First-principles data

r2SCAN meta-GGA gives NdNi2Ge2 (I4/mmm) a modulus of the germanium nuclear quadrupole coupling e²Qq/h of 42.7 MHz and a highest zero-field quadrupole resonance frequency of the Ge nuclei of 7.12 MHz.

r²SCAN+U predicts that CrVO4 (Imma) has a modulus of the vanadium nuclear quadrupole coupling e²Qq/h of 11.2 MHz and a highest zero-field quadrupole resonance frequency of the V nuclei of 2.37 MHz.

r2SCAN meta-GGA predicts that Mn2O2Se (I4/mmm) has a modulus of the oxygen nuclear quadrupole coupling e²Qq/h of 2.86 MHz, a highest zero-field quadrupole resonance frequency of the O nuclei of 0.858 MHz, a selenium electric field gradient (Vzz) of -34.2 ×10²¹ V/m² and an EFG asymmetry parameter η at the Se site of 0.02.

r²SCAN+U predicts that BiMnPaO6 (P312) has a modulus of the manganese nuclear quadrupole coupling e²Qq/h of 0.919 MHz, a highest zero-field quadrupole resonance frequency of the Mn nuclei of 0.272 MHz, an oxygen electric field gradient (Vzz) of -6.76 ×10²¹ V/m², an EFG asymmetry parameter η at the O site of 0.83, a modulus of the oxygen nuclear quadrupole coupling e²Qq/h of 4.18 MHz and a highest zero-field quadrupole resonance frequency of the O nuclei of 1.14 MHz.

r2SCAN meta-GGA predicts that LaMoN3 (P21/m) has a modulus of the molybdenum nuclear quadrupole coupling e²Qq/h of 4.09 MHz and a highest zero-field quadrupole resonance frequency of the Mo nuclei of 1.22 MHz.

r2SCAN meta-GGA predicts that Sr6NiAu2 (R-3) has a modulus of the nickel nuclear quadrupole coupling e²Qq/h of 2.78 MHz and a highest zero-field quadrupole resonance frequency of the Ni nuclei of 1.39 MHz.

r2SCAN meta-GGA gives Sr2Ag7In (P-4m2) a modulus of the indium nuclear quadrupole coupling e²Qq/h of 148 MHz and a highest zero-field quadrupole resonance frequency of the In nuclei of 24.7 MHz.

r2SCAN meta-GGA gives PdCuAl3 (Cmc21) a modulus of the copper nuclear quadrupole coupling e²Qq/h of 3.89 MHz and a highest zero-field quadrupole resonance frequency of the Cu nuclei of 1.96 MHz.

r2SCAN meta-GGA gives KTlH2Cl4 (I422) a modulus of the chlorine nuclear quadrupole coupling e²Qq/h of 23.3 MHz and a highest zero-field quadrupole resonance frequency of the Cl nuclei of 11.7 MHz.

r2SCAN meta-GGA predicts that K3CaV2O8 (C2/m) has a modulus of the vanadium nuclear quadrupole coupling e²Qq/h of 1.58 MHz and a highest zero-field quadrupole resonance frequency of the V nuclei of 0.339 MHz.

r²SCAN+rVV10 gives Sr2LaInSe5 (Cmc21) a modulus of the indium nuclear quadrupole coupling e²Qq/h of 209 MHz and a highest zero-field quadrupole resonance frequency of the In nuclei of 32.9 MHz.

r2SCAN meta-GGA predicts that ScNbB3 (Cmcm) has a modulus of the niobium nuclear quadrupole coupling e²Qq/h of 47.6 MHz and a highest zero-field quadrupole resonance frequency of the Nb nuclei of 7.84 MHz.

r²SCAN+U gives BaHo2CuO5 (Pnma) a modulus of the copper nuclear quadrupole coupling e²Qq/h of 72.1 MHz and a highest zero-field quadrupole resonance frequency of the Cu nuclei of 36.0 MHz.

r²SCAN+rVV10 gives CaIn2Se4 (Cccm) a modulus of the indium nuclear quadrupole coupling e²Qq/h of 152 MHz and a highest zero-field quadrupole resonance frequency of the In nuclei of 24.3 MHz.

r2SCAN meta-GGA predicts that Sc3TaRu4 (I4/mmm) has a modulus of the ruthenium nuclear quadrupole coupling e²Qq/h of 6.35 MHz and a highest zero-field quadrupole resonance frequency of the Ru nuclei of 1.85 MHz.

r2SCAN meta-GGA gives Mg2NiAuN (P4/mmm) a modulus of the nickel nuclear quadrupole coupling e²Qq/h of 4.75 MHz, a highest zero-field quadrupole resonance frequency of the Ni nuclei of 2.37 MHz and a nitrogen electric field gradient (Vzz) of 0.01 ×10²¹ V/m².